Computed values

orthorhombic Sb2Se3 (Pnma) by r²SCAN+rVV10 → ρ 5.74 g/cc, energy relative to the most stable decomposition products -51 meV atom⁻¹, E_coh per atom 3.03 eV per atom [expt.: density 5.89 g/cm³ (orthorhombic, single crystal, 293 K), cohesive energy 2.82 eV per atom (heats of formation)]
K2Pb2O3 (I213) by r²SCAN+rVV10 → ρ 6.17 g/cc, energy relative to the most stable decomposition products -56 meV atom⁻¹, E_coh per atom 3.82 eV per atom [expt.: density 5.98 g/cm³ (cubic)]
Tl4Sr8AuNb11O40 (P4/m) by r²SCAN → ρ 6.01 g/cc, energy relative to the most stable decomposition products 42 meV atom⁻¹, E_coh per atom 6.05 eV per atom
cubic perovskite KPaO3 by r²SCAN → ρ 6.39 g/cc, energy relative to the most stable decomposition products -63 meV atom⁻¹, E_coh per atom 6.52 eV per atom
Cs3Mn2Se4 (Cmcm) by r²SCAN+rVV10 → ρ 4.27 g/cc, energy relative to the most stable decomposition products 91 meV atom⁻¹, E_coh per atom 3.38 eV per atom
CaHf7S12 (C2) by r²SCAN → ρ 6.79 g/cc, energy relative to the most stable decomposition products 48 meV atom⁻¹, E_coh per atom 5.90 eV per atom, Fermi-level density of states 0.35 per eV per atom
Ba2WRe2O12 (P-1) by r²SCAN → ρ 5.49 g/cc, energy relative to the most stable decomposition products 27 meV atom⁻¹, E_coh per atom 6.01 eV per atom
Pd8Te (I4/mmm) by r²SCAN → ρ 11.60 g/cc, energy relative to the most stable decomposition products 12 meV atom⁻¹, E_coh per atom 4.02 eV per atom, Fermi-level density of states 0.99 per eV per atom
Ti2V4N5 (Cmmm) by r²SCAN → ρ 5.74 g/cc, energy relative to the most stable decomposition products 53 meV atom⁻¹, E_coh per atom 6.17 eV per atom, Fermi-level density of states 0.37 per eV per atom
LaAsO4 (I41/a) by r²SCAN → ρ 5.77 g/cc, energy relative to the most stable decomposition products 8 meV atom⁻¹, E_coh per atom 5.63 eV per atom
Mo9O23F8 (P1) by r²SCAN+U+rVV10 → ρ 4.03 g/cc, energy relative to the most stable decomposition products 56 meV atom⁻¹
Ni7Ti9O24 (P1) by r²SCAN+U → ρ 4.98 g/cc, energy relative to the most stable decomposition products 44 meV atom⁻¹
Ba2CuO(PO4) (Pbcm) by r²SCAN → ρ 4.91 g/cc, energy relative to the most stable decomposition products 95 meV atom⁻¹, E_coh per atom 5.44 eV per atom
Ba2HfTiO6 (Fm-3m) by r²SCAN+U → ρ 7.28 g/cc, energy relative to the most stable decomposition products 1 meV atom⁻¹
Cd3Sn2TeI4Br4 (P-3m1) by r²SCAN+rVV10 → ρ 5.44 g/cc, energy relative to the most stable decomposition products 38 meV atom⁻¹, E_coh per atom 2.51 eV per atom
BaPbO2 (P3121) by r²SCAN → ρ 7.69 g/cc, energy relative to the most stable decomposition products 112 meV atom⁻¹, E_coh per atom 4.62 eV per atom